First-principles data

r²SCAN gives Sr2Pd6Si (R-3m) a shear modulus of 31 GPa and a Young's modulus of 84 GPa.

r²SCAN gives Tm3CuGeS7 (P63) a volume of 19.9 Å³ per atom.

r²SCAN predicts that the (001) Ir2Si surface (No. 129) has a work function of 4.97 eV.

r2SCAN+rVV10 gives the (001) Y3Ge4SiBr surface (No. 59) a work function of 3.32 eV.

r²SCAN predicts that BaCa2Ru2O7 (No. 36) has a bulk modulus of 161 GPa.

r²SCAN gives BaYAgSeS2 (No. 11) a formation energy of -1.89 eV per atom.

r2SCAN+U predicts that Sr2CuNi2V3O12 (No. 15) (remark: the magnetic order is undecided) has a largest atomic moment of 1.70 μB, a magnetisation of 0.00 T and a lead of parallel spins over the best other order of 0.0 meV per magnetic atom.

r²SCAN predicts that Ru2HfSi (No. 225) has a volume of 14.5 Å³ per atom.

py-sc-fermi, on r2SCAN+rVV10's energies with HSE06's band edges gives AgMg2AlSe4 (No. 121) (remark: or less) a log10 of the free holes per cm³ at 700 K of 10.4.

r²SCAN predicts that ScMg2Rh3 (No. 164) has a magnetic moment of 0.00 μB per atom.

r²SCAN predicts that a neutral N vacancy (VN) in CuZn19SnGe19N40 (No. 1) (in the nitrogen-rich limit) has a formation energy of 0.61 eV.

HSE06 predicts that CaTc2O8 (P-3m1) has a theoretical least direct gap of 4.85 eV and a theoretical band gap with spin-orbit coupling of 4.78 eV.